At the optB88-vdW level, As2TiW (Imm2, No. 44) (+1% (010) biaxial strain, out-of-plane dimension fixed) shows a softest optical mode frequency at q = 0 (negative if unstable) of 128.5 1/cm.

According to DFT (PBEsol), tetragonal O3SrTi (uniaxially strained by +3% along [001], zero transverse strain) has an energy difference ΔE with respect to the unstrained lattice of 9.819 meV per atom and a stress along the uniaxial loading direction (positive for tension) of 8.856 GPa.

According to PBE0@PBE, ordered Si0.75Ge0.25O2 (P1, No. 1) has a calculated band gap of 7.74 eV.

According to r²SCAN+rVV10, ordered Ni2Ge0.5Si0.5 (P-6m2, No. 187) has a formation enthalpy of -0.36 eV atom⁻¹.